SCAN gives Ni4AgAl5 [P4/mmm] (remark: doubtful) a DOS within ~0.2 eV of EF of 0.353 states/eV per atom.
r²SCAN gives Ca2Mg2AgAu3Zn2 [C2] (on the lattice of Sr2Mg2AgAu3Zn2) a DOS within ~0.2 eV of EF of 0.395 states/eV per atom.
HSE12s gives CuAgPtNiAl4 [Pmmm] a DOS within ~0.2 eV of EF of 0.174 states/eV per atom.
vdW-DF-cx+SOC gives U3Os2NiAl3 [P-62m] a DOS within ~0.2 eV of EF of 1.824 states/eV per atom, a largest atomic spin magnetic moment of 1.054 μ_B and a maximum absolute local orbital moment of 1.394 μ_B.
BEEF-vdW gives U3RuRh2Sn3 [P-6] ((0001) biaxial strain, ε = +1%) a DOS within ~0.2 eV of EF of 1.435 states/eV per atom, a spin polarization P close to the Fermi level of 70.41 %, a largest atomic spin magnetic moment of 2.149 μ_B, a strain-induced change in total energy of 1.510 meV atom⁻¹ and a mean in-plane stress (negative in compression) of 1.375 GPa.
PBEsol predicts that La2AlSi [Amm2] has a DOS within ~0.2 eV of EF of 0.750 states/eV per atom.
r²SCAN predicts that MnTiVO4 [Cm] (remark: not the ground state) has a DOS within ~0.2 eV of EF of 0.354 states/eV per atom, a spin polarization P close to the Fermi level of 52.32 % and a largest atomic spin magnetic moment of 4.424 μ_B.
PBEsol predicts that Fe2Pd2Ni3 [C2/m] ((001) biaxial strain, ε = +1.6%) has a DOS within ~0.2 eV of EF of 0.994 states/eV per atom, a spin polarization P close to the Fermi level of -70.93 %, a largest atomic spin magnetic moment of 2.852 μ_B, a strain-induced change in total energy of 4.860 meV atom⁻¹ and a mean in-plane stress (negative in compression) of 4.033 GPa.